DFT results

compound, space group, method, E_f [eV per atom]
cubic Al8SbAs7, "F-43m, #216", HSE06, -0.56